Computed values

r2SCAN meta-GGA predicts that monoclinic CsS2O4 (space group P21/c) has an average Bader volume of Cs of 36.9 Å3, an average Bader volume of S of 13.4 Å3 and an average Bader volume of O of 18.5 Å3.

r2SCAN+rVV10 predicts that monoclinic BiF5 (bismuth pentafluoride) (space group C2/c) has an energy offset between the first and second valence bands of 0.00 eV.

r2SCAN meta-GGA predicts that tetragonal RaSi2P2 (space group P42mc) has an energy above the hull (EAH) of 3 meV atom⁻¹, a cohesive energy of the solid of 4.16 eV per atom, a mass density of 4.68 g/cm3 and a formation energy with SOC of -0.646 eV per atom.

r2SCAN meta-GGA predicts that monoclinic Sc2Ti2C3 (space group C2/m) has a volume per atom of 13.0 A^3/atom.